Computed values

Compound & Case & Method & Remark & Mean in-plane Young's modulus of the sheet [N/m] \\
\hline
ordered AlTe$_{0.5}$Se$_{0.5}$ & nanosheet & PET-MAD-S 1.6 (machine-learned potential) & - & 63.49 \\
ZnSnO$_{2}$ & nanosheet & PBE & - & 23.64 \\
HfSSe & nanosheet & SevenNet-0 (machine-learned potential) & - & 53.79 \\
CdO & nanosheet & PBE & - & 79.51 \\
InS & nanosheet & MACE-MPA-0 (machine-learned potential) & - & 18.97 \\
Sb$_{2}$SeTe$_{2}$ & nanosheet & PBEsol & - & 59.30 \\
MnPS$_{3}$ & nanosheet & PET-OMat-S (machine-learned potential) & not the ground state & 55.69 \\
HfSeO & nanosheet & PBEsol & - & 120.0 \\